SiCl3F* dissociation to SiCl2F* and Cl* on Mo/Si-terminated t-MoSi2(110) | rev-vdW-DF2 (remark: this method missed its lab check; the saddle has no imaginary mode on a rigid slab; the barrier may be too low, as DFT didn't follow the whole path) | activation barrier from the adsorbed reactant: 0.39 eV | energy of the transition state relative to the gas-phase reactant: -1.40 eV
C2H5(a) → C2H4(a) + H(a) on NiSi(111)-Ni/Si | RPBE//rev-vdW-DF2 | activation barrier from the adsorbed reactant: 1.66 eV
C2H5* → CH3CH* + H* on Ni(111) | optB88-vdW//rev-vdW-DF2 (remark: the same calculation in rev-vdW-DF2 missed its lab check) | activation barrier from the adsorbed reactant: 0.47 eV
reaction AlH2(Me-amd)* → AlH(Me-amd)* + H* on Al/Co-terminated CoAl(110), Me-amd: N,N'-dimethylacetamidinate | optB88-vdW//rev-vdW-DF2 (remark: the same calculation in rev-vdW-DF2 missed its lab check) | activation barrier from the adsorbed reactant: 0.04 eV | energy of the transition state relative to the gas-phase reactant: -3.54 eV
the reaction Al(hfac)(CH3)2* → Al(hfac)(CH3)* + CH3* on Rh(111), hfac: hexafluoroacetylacetonate | RPBE//rev-vdW-DF2 (remark: a bond is so stretched that an adsorbate may be little more than its pieces; the barrier may be far too high, as the path may not begin at the reactant's lowest pose; the path may not begin at the reactant's pose; the reactant is unbound in this method, so this means little) | activation barrier from the adsorbed reactant: 0.29 eV
PH3(a) → PH2(a) + H(a) on RhAl(110)-Al/Rh | optB88-vdW//rev-vdW-DF2 (remark: the same calculation in rev-vdW-DF2 missed its lab check; the saddle is mainly another motion than the bond's breaking) | activation barrier from the adsorbed reactant: 0.19 eV | energy of the transition state relative to the gas-phase reactant: -1.34 eV
reaction Ni(CH3CH(CH3)NC(CH3)NC(CH3)CH3)(iPr-amd)* → Ni(iPr-amd)* + CH3CH(CH3)NC(CH3)NC(CH3)CH3* on Ni-terminated δ-Ni2Si(100) (axes b < a < c), iPr-amd: N,N'-diisopropylacetamidinate | RPBE//rev-vdW-DF2 | activation barrier from the adsorbed reactant: 0.10 eV
reaction Al(CH3)(Cp)* → Al(Cp)* + CH3* on Al-terminated Al3Ti(110) | rev-vdW-DF2 (remark: this method missed its lab check) | activation barrier from the adsorbed reactant: 0.11 eV
CHCHCHCCH* dissociation to CHCHCH* + CHC* on TaSi2(10-12)-Si | r2SCAN+rVV10//rev-vdW-DF2 (remark: the same calculation in rev-vdW-DF2 missed its lab check) | activation barrier from the adsorbed reactant: 1.35 eV
the reaction ScI2* → ScI* + I* on Al/Sc-terminated Al3Sc(111) | RPBE//rev-vdW-DF2 | activation barrier from the adsorbed reactant: 0.83 eV
reaction CoCp(CO)* → Co(Cp)* + CO* on Co/Si-terminated CoSi2(110) | optB88-vdW//rev-vdW-DF2 (remark: the same calculation in rev-vdW-DF2 missed its lab check) | activation barrier from the adsorbed reactant: 0.54 eV
Ta(CH3)2Cl2* → Ta(CH3)2Cl* + Cl* on the N-terminated ε-TaN(10-11) surface | r2SCAN+rVV10//rev-vdW-DF2 (remark: the same calculation in rev-vdW-DF2 missed its lab check) | activation barrier from the adsorbed reactant: 0.14 eV
the reaction CH3CH(CH3)C(CH3)CH3* → CH3C(CH3)C(CH3)CH3* + H* on Ru(10-15) | optB88-vdW//rev-vdW-DF2 (remark: the same calculation in rev-vdW-DF2 missed its lab check) | activation barrier from the adsorbed reactant: 0.06 eV
surface decomposition of Al(C2H5)* to Al* + C2H5* on the mixed Al/Ir termination of IrAl(110) | optB88-vdW//rev-vdW-DF2 (remark: the same calculation in rev-vdW-DF2 missed its lab check; a much lower path may exist) | activation barrier from the adsorbed reactant: 1.55 eV
the reaction MoO(OH)Br2* → MoO2Br2* + H* on Si-terminated Mo3Si(110) | RPBE//rev-vdW-DF2 | activation barrier from the adsorbed reactant: 1.37 eV
CH2CO* → CHCO* + H* on Mo(110) | optB88-vdW//rev-vdW-DF2 (remark: the same calculation in rev-vdW-DF2 missed its lab check) | activation barrier from the adsorbed reactant: 0.67 eV | energy of the transition state relative to the gas-phase reactant: -2.13 eV
scission of CH2CH* into CH2C* and H* on the (011) face of IrSi terminated by Si (axes b < a < c) | r2SCAN+rVV10//rev-vdW-DF2 (remark: the same calculation in rev-vdW-DF2 missed its lab check) | activation barrier from the adsorbed reactant: 1.46 eV
CCH2CHC* → CCHCHC* + H* on Ir(111) | rev-vdW-DF2 (remark: this method missed its lab check) | activation barrier from the adsorbed reactant: 0.80 eV
cleavage of adsorbed cyclo[CH(SiCl3)CHCHCHCH] into adsorbed cyclopentadienyl and adsorbed SiCl3 on the Si-terminated NiSi2(111) surface | RPBE//rev-vdW-DF2 | activation barrier from the adsorbed reactant: 1.56 eV | energy of the transition state relative to the gas-phase reactant: 1.38 eV
Al(C2H5)F2* dissociation to AlF2* + C2H5* on Al3Ta(110)-Al | RPBE//rev-vdW-DF2 | activation barrier from the adsorbed reactant: 0.91 eV | energy of the transition state relative to the gas-phase reactant: -0.45 eV
the reaction CH3C(CH3)N* → CH3CN* + CH3* on N/Ti-terminated TiN(100) | r2SCAN+rVV10//rev-vdW-DF2 (remark: the same calculation in rev-vdW-DF2 missed its lab check) | activation barrier from the adsorbed reactant: 1.44 eV
reaction Al(CH3)3* → Al(CH3)2* + CH3* on Al/Ni-terminated NiAl(110) precovered with 4.3 CO per nm², surface cell area 0.94 nm² | r2SCAN+rVV10//rev-vdW-DF2 (remark: the same calculation in rev-vdW-DF2 missed its lab check on clean surfaces' barriers) | activation barrier from the adsorbed reactant: 0.12 eV | energy of the transition state relative to the gas-phase reactant: -1.00 eV | energy of the transition state less that on the clean surface, both relative to the gas: 0.02 eV
Al(C2H5)3* dissociation to Al(C2H5)2* + C2H5* on the Al termination of θ-CuAl2(001) at a precoverage of 8.2 Cl atoms nm⁻², surface cell area 1.46 nm² | r2SCAN+rVV10//rev-vdW-DF2 (remark: the same calculation in rev-vdW-DF2 missed its lab check on clean surfaces' barriers; the surface itself rearranges) | activation barrier from the adsorbed reactant: 0.71 eV
fragmentation of surface-bound CNH into surface-bound NH and a carbon adatom on the silicon-terminated (011) face of MnP-type RhSi (axes chosen so that b < a < c) | RPBE//rev-vdW-DF2 (remark: the barrier may be too low, as DFT didn't follow the whole path) | activation barrier from the adsorbed reactant: 2.39 eV
SiClN(CH3)2(a) → N(CH3)2(a) + SiCl(a) at the Si-terminated WSi2(112) surface, tetragonal polymorph | r2SCAN+rVV10//rev-vdW-DF2 (remark: the same calculation in rev-vdW-DF2 missed its lab check) | activation barrier from the adsorbed reactant: 0.12 eV
MoO(NH)(OH)Cl2(ad) → Mo(NH)(OH)Cl2(ad) + O(ad) on β-Mo2N(001) (Mo/N-terminated) | r2SCAN+rVV10//rev-vdW-DF2 (remark: the same calculation in rev-vdW-DF2 missed its lab check) | activation barrier from the adsorbed reactant: 1.46 eV
CH3C(CH3)O(a) → CH3CCH3(a) + O(a) on the Si-terminated (111) face of TiSi2, Strukturbericht C54 | optB88-vdW//rev-vdW-DF2 (remark: the same calculation in rev-vdW-DF2 missed its lab check) | activation barrier from the adsorbed reactant: 0.48 eV | energy of the transition state relative to the gas-phase reactant: -0.75 eV
CH2N* dissociation to HCN* + H* over the Ru/Si-terminated CsCl-type RuSi(110) slab | RPBE//rev-vdW-DF2 | activation barrier from the adsorbed reactant: 1.45 eV
CHC(a) → C2(a) + H(a) on CoSi(100)-Co/Si | optB88-vdW//rev-vdW-DF2 (remark: the same calculation in rev-vdW-DF2 missed its lab check) | activation barrier from the adsorbed reactant: 1.00 eV
the reaction cyclo[CCCHCHCH]* → CHCHCHCC* on Al-terminated RuAl(100) precovered with 5.6 Cl per nm², 1.07 nm² cell | RPBE//rev-vdW-DF2 (remark: the layer rearranges into a higher form than its reference, and a lower one may exist; the search may have missed a lower arrangement of the layer) | activation barrier from the adsorbed reactant: 1.59 eV
CH3CH(ads) → CH3C(ads) + H(ads) on Si-terminated NbSi2(10-12) | optB88-vdW//rev-vdW-DF2 (remark: the same calculation in rev-vdW-DF2 missed its lab check) | activation barrier from the adsorbed reactant: 0.53 eV
loss of a C atom from CHC* to the Cu(111) surface, leaving CH* + C* | RPBE//rev-vdW-DF2 (remark: the saddle has no imaginary mode on a rigid slab) | activation barrier from the adsorbed reactant: 2.84 eV